{"formula": "Sr2CaAu", "sg": "Pnma", "xc": "PET-OMAD-S (machine-learned potential)", "formation enthalpy [eV/atom]": -0.42}